DFT results

cubic ScZrFeCu (F-43m) was studied in r2SCAN, where its interband part of Im ε(ω) at a photon energy of 3 eV equals 13 and its interband part of Im ε(ω) at a photon energy of 5 eV equals 6.8. Within r2SCAN, monoclinic W₂Cr₄Al₃C₃ (C2/c) is found to have an average Bader charge of W of 0.37 e, an average Bader charge of Cr of 0.59 e, an average Bader charge of Al of 0.53 e and an average Bader charge of C of -1.57 e. MnSn5Cl12 (C2/m) was studied in r2SCAN+U+rVV10, where its magnetic moment per atom equals 0.28 μ_B/atom. monoclinic Hf₂NiRh (P2₁/m) was studied in r2SCAN, where its interband part of Im ε(ω) at a photon energy of 0.5 eV equals 64, its interband part of Im ε(ω) at a photon energy of 0.75 eV equals 53, its interband part of Im ε(ω) at a photon energy of 1 eV equals 40, its interband part of Im ε(ω) at a photon energy of 1.25 eV equals 30, its interband part of Im ε(ω) at a photon energy of 1.5 eV equals 25 and its interband part of Im ε(ω) at a photon energy of 2 eV equals 21. monoclinic K₃MnZr₂S₆ (C2/m) was studied in r2SCAN, where its V/N equals 22.8 Å^3/atom. Within r2SCAN, orthorhombic SrPdO₃ (Pnma) is found to have an EFG tensor eigenvalue V_zz for Sr of -4.54 ×10²¹ V/m², an asymmetry parameter of the electric field gradient at Sr of 0.99, an absolute value of the nuclear quadrupole coupling constant of strontium of 33.5 MHz and a highest-frequency Sr NQR line of 5.11 MHz. orthorhombic Mg₆Pd₂Bi (Immm) was studied in r2SCAN, where its distance between the nearest magnesium and palladium atoms equals 2.59 Å, its distance between the nearest palladium and bismuth atoms equals 2.98 Å and its distance between the nearest magnesium and bismuth atoms equals 3.06 Å. tetragonal GdOs₂Al₂B (P4/mmm) was studied in r2SCAN, where its EFG tensor eigenvalue V_zz for Gd equals -12.6 ×10²¹ V/m², its asymmetry parameter of the electric field gradient at Gd equals 0.00, its absolute value of the nuclear quadrupole coupling constant of gadolinium equals 387 MHz, its highest-frequency Gd NQR line equals 193 MHz, its EFG tensor eigenvalue V_zz for Al equals -1.03 ×10²¹ V/m² and its asymmetry parameter of the electric field gradient at Al equals 0.00. Ca2NiPt3Al4 (P-4m2) was studied in r2SCAN, where its total DOS at the Fermi energy calculated with SOC equals 0.48 per eV per atom and its atomisation energy per atom including spin-orbit effects equals 4.79 eV atom⁻¹. SrMg2AuZn (I4mm) was studied in r2SCAN, where its absolute value of the nuclear quadrupole coupling constant of magnesium equals 2.24 MHz, its highest-frequency Mg NQR line equals 0.672 MHz, its EFG tensor eigenvalue V_zz for Zn equals -3.87 ×10²¹ V/m², its asymmetry parameter of the electric field gradient at Zn equals 0.00, its absolute value of the nuclear quadrupole coupling constant of zinc equals 11.4 MHz and its highest-frequency Zn NQR line equals 3.43 MHz. tetragonal NaPbRhF₆ (P4₂nm) was studied in r2SCAN, where its EFG tensor eigenvalue V_zz for Rh equals 2.20 ×10²¹ V/m² and its asymmetry parameter of the electric field gradient at Rh equals 0.09. Within r2SCAN, Dy2Cu12Ga5 (R-3m) is found to have a CIELAB lightness L* of 81, a CIELAB red-green coordinate a* of 3, a colour coordinate b* of 7 and a chroma (C*_ab) of 8.